Computed values

Calculations on BaSr2Zn2Ga2 (R-3m) with r2SCAN+rVV10 yield a CIELAB lightness L* of 81, a CIELAB a* of -7, a CIELAB yellow-blue coordinate b* of 27 and a C* of 27.
Calculations on Ba3Pd2Ga4 (P-6m2, No. 187) with r2SCAN yield an imaginary part of the interband dielectric function at 0.5 eV of 26, an imaginary part of the interband dielectric function at 0.75 eV of 29, an imaginary part of the interband dielectric function at 1 eV of 24, an imaginary part of the interband dielectric function at 1.25 eV of 16, an imaginary part of the interband dielectric function at 1.5 eV of 23 and an imaginary part of the interband dielectric function at 2 eV of 11.
With r2SCAN, we obtain for Sc5CoAu2 (Pbam, No. 55) a Fermi-level density of states of 0.61 per eV per atom.
With r2SCAN, we obtain for Sr2Pt4Ga3As (P-4m2) a width of the photon-energy range with hyperbolic dispersion of 0.00 eV and an absorptive part ε2 of the interband dielectric function averaged from 800 to 2500 nm of 37.